Simulation summary

r2SCAN predicts that NaFe6Ge6 in Immm has a ρ of 7.30 g/cm3, a formation energy ΔEcp relative to the most competing phases of 28 meV/atom, a cohesive energy of 4.08 eV atom⁻¹ and a density of states at the Fermi energy of 0.37 per eV per atom.
r2SCAN gives a (101̄)-oriented Ca₅Al₂Si₃O₁₄ surface in C2/c (remark: may be polar) a surface energy of 1.3 J/m2.
r2SCAN gives YGaGe in P63/mmc a ρ of 6.22 g/cm3, a formation energy ΔEcp relative to the most competing phases of 48 meV/atom, a cohesive energy of 4.30 eV atom⁻¹ and a density of states at the Fermi energy of 0.30 per eV per atom.
r2SCAN+rVV10 predicts that TaRhTe₄ in Pmn2₁ has a B0 of 37 GPa.
r2SCANh gives Ag16Cd8Si7CS32 in Cm a computed energy gap including spin-orbit interaction of 2.06 eV, a ρ of 4.58 g/cm3 and a formation energy ΔEcp relative to the most competing phases of 32 meV/atom.
r2SCAN gives Ti₃W(PO₄)₆ in R3 a ρ of 3.25 g/cm3, a formation energy ΔEcp relative to the most competing phases of 2 meV/atom and a cohesive energy of 5.90 eV atom⁻¹.
r2SCAN predicts that the (121) surface of orthorhombic CaVO3 in Pnma has a workfunction of 4.2 eV.
r2SCAN+rVV10 gives Na₂LiAlF₆ in P2₁/c an elastic shear modulus of 39 GPa and a Young's modulus of elasticity of 98 GPa.
r2SCAN gives Ca3Mn2O7 in Cmc21 a ρ of 4.30 g/cm3, a formation energy ΔEcp relative to the most competing phases of 2 meV/atom and a cohesive energy of 5.45 eV atom⁻¹.
r2SCAN gives SrMnN₂ in P2₁/c an elastic shear modulus of 28 GPa and a Young's modulus of elasticity of 75 GPa.
r2SCAN gives Zr₃Ni₅ in Cmcm a heat of formation of -0.4 eV atom⁻¹.
HSE06+D3 gives AgCd2GaSe4 in Cm a heat of formation of -0.6 eV atom⁻¹.